| Crystal | System | Theory | Remark | Result |
|---|---|---|---|---|
| α-cristobalite SiO₂(101) slab with single (Q3) silanols at a coverage of 4.9 nm⁻² | F atom (in F4P; bonded to P; F-P 1.55 Å; one of 2 alike) of reacted PF5 (split into F4HOP (with OH from the slab, with no bond to the surface) and F (on Si)), adsorbed at a surface density of 0.61 × 10¹⁴ per cm² | PBEsol ΔSCF on r²SCAN+rVV10 geometries | not checked against measurements; other products may be lower | ΔBE F 1s vs. gaseous PF₅ reference averaged over 5 F atoms bonded to P -1.19 eV |
| one Si atom on free-standing pristine monolayer h-BN | - | HSE06-D3(BJ) on r²SCAN+rVV10 geometries | r2SCAN+rVV10 missed the one such barrier measured; bonds of the sheet break open; the atom probably desorbs more easily than it passes; assumes that the spin changes freely; partly strain, at r2SCAN+rVV10's lattice constant | Ea for sheet penetration from the landing site 5.72 eV |
| Ga₂O₃ in the amorphous phase | O atom (bonded to 2 Ga; to 3 Ga without the defect; 1.91 Å from the defect) at interstitial H (charge +1; as a hydroxyl; nearest metals Ga at 2.4 Å, Ga at 2.5 Å, Ga at 2.5 Å, Ga at 2.6 Å and Ga at 3.0 Å) | DFT-r2SCAN | such values missed their lab check; a learned potential made the glass | C_Q (e²qQ/h) of ¹⁷O -3.75 MHz; asymmetry parameter of the nuclear quadrupole interaction 0.83 |
| the reaction Si3H8* → SiH3SiH2SiH2* + H* on Si-terminated IrSi(011) (axes b < a < c) precovered with 2.5 CH2CHCH2 per nm² | 1.57 nm² cell | optB88-vdW//rev-vdW-DF2 | the same calculation in rev-vdW-DF2 missed its lab check on clean surfaces' barriers; the saddle has no imaginary mode on a rigid slab; the layer rearranges into a higher form than its reference, and a lower one may exist; any barrier to entering the layer is left out; the saddle is mainly another motion than the bond's breaking | ETS − E(gas-phase reactant) -0.11 eV |
| wurtzite GaN co-doped with Be (8.33% of cation sites) and Hf (8.33% of cation sites) | stress-free, one Ga₄₀Be₄Hf₄N₄₈ SQS, homogeneous ferroelectric reversal along the path through the layered-hexagonal nonpolar reference | HSE06 on r²SCAN+rVV10 geometries | - | calculated energy band gap (at the transition state) 2.66 eV |
| β-Si3N4(10-10) with 4.5 NH2 and 4.5 NH per nm² | etch step (*N)SiF3 + H2O(g) → *NH + SiF3(OH)(g) (H2O breaking the last Si-N back bond; once the site has reacted with 2 HF; the site also has a dative bond to *NH2), 1.32 nm² cell | RPBE//r²SCAN+rVV10 | r2SCAN+rVV10 missed its lab check on barriers; a higher saddle may lie on the way | activation energy Ea with respect to the adsorbed reactant state 0.86 eV; transition-state energy minus the sum of the isolated reactant energies 0.66 eV |
| InN(0001)-(2×2):H with N adatoms | reaction Al(CH3)3(g) + H* → Al(CH3)2* + CH4(g) (exchange with a surface group; the molecule's C atom bonds to the surface group's H atom, and the rest of the molecule stays on the surface) at a surface N adatom, lateral cell area of 1.30 nm² | rev-vdW-DF2//r²SCAN+rVV10 | not checked against measurements | binding energy before reaction (negative if bound) -1.64 eV; net reaction energy including product desorption, from separated reactants to separated products -1.21 eV; reaction energy from separated reactants to adsorbed products, before desorption -1.42 eV; E_des (product) 0.20 eV |
| amorphous In-Ga mixed oxide with a molar In-to-Ga ratio of 1:2 | O atom (bonded to 1 In and 3 Ga; to 3 Ga without the defect; 3.55 Å from the defect) at an O vacancy (charge 0; the missing O was bonded to 1 In and 2 Ga; nearest metals Ga at 1.7 Å, In at 1.8 Å, Ga at 2.4 Å, Ga at 3.4 Å and Ga at 3.4 Å) | DFT-r2SCAN | not checked against measurements; a learned potential made the glass; it may ionize in a larger cell; with the core hole its sign may differ | initial-state chemical shift of the O 1s binding energy from its mean in the defect-free film 1.01 eV; ΔEB(O 1s, initial state) with respect to the same site in the defect-free cell 0.40 eV |